Computed values

Calculations on a (10-1)-oriented surface of LaNdRhIrO6 [P21, No. 4] with r2SCAN yield a specific surface energy of 1.62 J/m2.
With r²SCAN+rVV10, we obtain for a (001)-oriented surface of KAu11Ga20 [P4/mmm, No. 123] (differently terminated) a specific surface energy of 0.81 J/m2.
With r2SCAN, we obtain for a (110)-oriented surface of Li2PdGa [F-43m, No. 216] a specific surface energy of 0.96 J/m2.
Calculations on a (11-20)-oriented surface of Zr5RuSb3 [P63/mcm, No. 193] with r2SCAN yield a specific surface energy of 1.17 J/m2.
With r2SCAN, we obtain for a (110)-oriented surface of half-Heusler TaCoSb (spin polarization neglected) a specific surface energy of 1.04 J/m2.
Calculations on the (100) surface of Ba2ZnAs2 [Ibam] with r2SCAN yield a specific surface energy of 0.36 J/m2.
With r²SCAN+rVV10, we obtain for a (10-11)-oriented surface of ThMo6Se8 [R-3, No. 148] a specific surface energy of 0.81 J/m2.
With r²SCAN+rVV10, we obtain for the (120) surface of Ag3TaSe2S2 [Pmn21] a specific surface energy of 0.25 J/m2.
With r2SCAN, we obtain for a (310)-oriented surface of HfZr3N4 [Pm-3m, No. 221] a specific surface energy of 2.12 J/m2.
Calculations on a (110)-oriented surface of Sr3Bi2O [Pbam, No. 55] with r²SCAN+rVV10 yield a specific surface energy of 0.66 J/m2.
With r²SCAN+rVV10, we obtain for a (001)-oriented surface of NaLiCa4Sb2O2 [P-4m2, No. 115] a specific surface energy of 0.78 J/m2.
Calculations on the (312) surface of chalcopyrite CdSnAs2 [I-42d] with r²SCAN+rVV10 yield a specific surface energy of 0.79 J/m2.
With r2SCAN, we obtain for a (10-14)-oriented surface of LaWN3 [R3c, No. 161] a specific surface energy of 1.54 J/m2.
With r2SCAN, we obtain for a (210)-oriented surface of HgBe3Te4 [C2, No. 5] a specific surface energy of 0.33 J/m2.
Calculations on a (001)-oriented surface of CaB2C2 [I4/mcm, No. 140] with r2SCAN yield a specific surface energy of 1.39 J/m2.
Calculations on a (130)-oriented surface of ZnAlGeN3 [C222, No. 21] with r2SCAN (remark: may be polar) yield a specific surface energy of 2.40 J/m2.